Calculated properties

- Ca-doped InAs (F-43m, 5.6×10²⁰ cm⁻³, 3.12% of In sites substituted), periodic array of neutral dopants, at the undoped r2SCAN+rVV10 lattice, no spin-orbit coupling: LAK on r2SCAN geometries (remark: not checked against measurements) number of mobile holes per impurity atom 1
- N-doped ZnTe (F-43m, 6.25% of Te sites substituted, 1.1×10²¹ cm⁻³), periodic array of neutral dopants, at the undoped r2SCAN+rVV10 lattice, no spin-orbit coupling: HSE06 on r2SCAN geometries (remark: not checked against measurements) number of mobile holes per impurity atom 1, calculated band gap E_g of the undoped host 2.283 eV